Computed values

compound & space group & case & theory & calculated band gap [eV] \\
\hline
Ga2TeS & C2/m & sheet, 2 layers & HSE06+D3 & 1.84 \\
Ge$_{4}$MnNi$_{4}$Si$_{2}$ & I$\bar{4}$2m & - & PBEsol & 0.00 \\
CoCu$_{3}$ & P$\bar{6}$m2 & (11$\bar{2}$0) slab, 3.7 Å film & HSE06 & 0.00 \\
In4Se3S & - & sheet & GW (G0W0 from r2SCAN) & 3.19 \\
Ba2TbSbO6 & Fm-3m & (110) surface, 6.0 Å film & r2SCAN & 1.03 \\
Ga$_{2}$InS$_{2}$Se & Cm & - & HSE06+D3(BJ) & 2.10 \\
Ge2ZrF8 & C2/m & - & HISS & 6.31 \\
La3Y2Au3 & - & (001) film, about 11 Å thick (on the ordered crystal's own axes), with Sc for the outermost Y & WC & 0.00 \\
CuGa$_{2}$Pd$_{3}$ & Ibam & (010) slab, 6.6 Å film & HSE12s & 0.00 \\
layered perovskite distrontium ruthenate & - & - & LDA & 0.00 \\
PbTe2 & Pnnm & - & HSE06 & 0.83 \\
Au$_{6}$Rh$_{2}$Ti & Immm & - & LDA & 0.00 \\
BaGePt$_{4}$Sb$_{3}$Sr & I2$_{1}$2$_{1}$2$_{1}$ & - & OFR2 & 0.00 \\
Sr4Ni4Sn2SiGe5 & Cm & - & PBEsol & 0.00 \\
Br$_{2}$LuS$_{2}$Sc & Pmm2 & - & optB88-vdW & 2.05 \\
AgAl$_{8}$ & I4/mmm & (001) slab, 8.0 Å film & TM & 0.00 \\